At the LDA level, ScN (#225) (at the lattice parameters of TiN) shows a Poisson's ratio (Hill average) of 0.263, a longitudinal speed of sound in a polycrystal of 12.11 km/s, a transverse speed of sound in a polycrystal of 6.869 km/s and an elastic Debye temperature of 1090 K. Experimentally, unstrained ScN (Fm-3m) has a Debye temperature of 721 K.
According to r2SCAN+D3(BJ), Cd4SSe3 (#6) has a calculated smallest direct gap of 1.204 eV.
At the PBE level, NaYF4 (R-3m) shows a volume of 14.5 Å³ per atom.
At the r²SCAN level, Al2GaBAs4 (#8) (uniaxial strain ε = +0.8% along [100]) shows a hole mass (harmonic mean over directions) of 0.231 m_e, an energy relative to the unstrained cell of 0.553 meV/atom and a uniaxial stress, positive in tension of 1.078 GPa.